Calculated properties

the reaction SiF2CH3* → CH3* + SiF2* on Mo(110)
functional: rev-vdW-DF2
remark: not checked against measurements
ΔrE for separately adsorbed species: -0.14 eV

amorphous phase of La2Si2O7, reaction La-O + H2O → La-OH + H-O of one molecule with one La-O bond, for one 2.43 Å La–O linkage taken as typical, its attacked La having 8 bonds to O and its outgoing O having 1 to Si and 2 to La, at 108° and 157° to the linkage
functional: r2SCAN+rVV10
remark: this method missed its lab check on reaction energies; a learned potential made the glass; other bonds change too; the search is unsure in glasses with a metal
ΔrE relative to the infinitely separated molecule and glass, negative if exoergic: -0.38 eV